Simulation summary

At the LDA level, a parallel bilayer of Bi2SeTe2 in AbCaB AbCaB stacking (sites lettered from the bottom, anions in capitals) (remark: not checked against measurements) shows an energy relative to AbCaB CaBcA stacking of 54.48 meV per unit cell, a distance from the top atomic plane of the lower layer to the bottom atomic plane of the upper layer of 2.966 Å, a rigid-layer shear (C) mode frequency of 9.5 cm^-1 and an ω_LBM (rigid layers) of 20.8 cm^-1.
According to r2SCAN+rVV10, the reaction N-GaMe2* + NH3 + NH3 → N-GaMe(NH2)* + CH4 + NH3 (co-reactant's ligand exchange; following N-H* + GaMe3 → N-GaMe2* + CH4; the grafted Ga is bonded to one N and one NH2 of the surface) on GaN(10-10), with one NH2 on each top Ga and one H on each top N (0.99 nm² cell) (remark: this method missed its lab check on barriers; a higher saddle may lie on the way; a lower path may exist) has an activation energy from the adsorbed state of 2.36 eV, a TS energy relative to isolated reactants of 1.39 eV and a reverse barrier from the adsorbed products of 2.15 eV.
According to binary-encounter-Bethe (BEB) theory on G0W0 levels//ωB97X-D3(BJ), gaseous AlH3(C2H4) (name: (ethylene)trihydridoaluminium) (remark: not checked against measurements) has an electron-impact ionization rate constant (Maxwellian EEDF, Te = 2 eV) of 2.7e-16 m³/s, an electron-impact ionization rate constant (Maxwellian EEDF, Te = 3 eV) of 2.4e-15 m³/s, an electron-impact ionization rate constant (Maxwellian EEDF, Te = 5 eV) of 1.5e-14 m³/s and an electron-impact ionization rate constant (Maxwellian EEDF, Te = 10 eV) of 7.7e-14 m³/s.
At the PBEsol on rescaled r2SCAN geometries level, a freestanding 1.12-nm-thick (101)-oriented thin film of copper dialuminide (CuAl₂) (space group I4/mcm) (18 atomic layers, both faces Al-terminated and cut 0.34 Å above the next Cu layer, with 4.3 O atoms/nm² adsorbed in an ordered layer on the top face, 300 K, current along [010]) (remark: not checked against measurements) shows a ballistic conductance per unit width for a Fermi level shift of -0.2 eV of 6.86 G₀/nm, a ballistic conductance per unit width for a Fermi level shift of -0.1 eV of 7.34 G₀/nm, a ballistic conductance per unit width for a Fermi level shift of +0.1 eV of 7.42 G₀/nm and a ballistic conductance per unit width for a Fermi level shift of +0.2 eV of 7.17 G₀/nm.
At the r2SCAN on HSE06 geometries level, the (Liᵢ–La_Hf) defect complex in monoclinic hafnium oxide (charge +2, spin 1, about C1 symmetry, nucleus: La with 7 O at 2.29 to 2.44 Å, part of the defect, 2.38 Å from the atom with the most spin) (remark: the isotropic part lacks core polarization) shows a ¹³⁹La isotropic hyperfine coupling constant of 102 MHz and an anisotropic HF constant b of ¹³⁹La (defined by A∥ = a + 2b) of -18.5 MHz.
At the HSE06 on r2SCAN geometries level, 4H-SiC (P63mc) at a substitutional Mg doping level of 7.6×10²⁰/cm³ (1.56% of C lattice sites) (periodic array of neutral dopants, site beside 4 Si (hexagonal), at the undoped r2SCAN lattice, site symmetry m, no spin-orbit coupling) (remark: not checked against measurements; another form is close in energy, and other methods may prefer it) shows a root-mean-square matrix element for hole scattering by dopants, multiplied by the cell volume, at wavevector transfer 0.59 Å⁻¹ and 0.14 eV from the band edge of 98 eV Å³.
At the PBEsol on r2SCAN+rVV10 geometries level, a shorted capacitor of polar (Pca21) HfO2 (001) between Ag(111) electrodes (8 cation planes thick, fcc Ag strained to fit the film, abrupt single-domain model, polarization counted from cubic fluorite) (remark: the same calculation in r2SCAN+rVV10 missed its lab check; includes any change in the interface's bonding) shows an electron barrier change ΔΦn upon polarization switching (away from the electrode minus toward it) of 0.06 eV.
At the rev-vdW-DF2 level, Ir(cod)Cp adsorbed on Ir(100) (cod: 1,5-cyclooctadiene) (remark: this method missed its lab check) shows a formation energy (against Ir(cod)Cp(g)) of -1.78 eV and a ΔEf (vs. Ir(s), CH₄(g), H₂(g)) of 12.56 eV.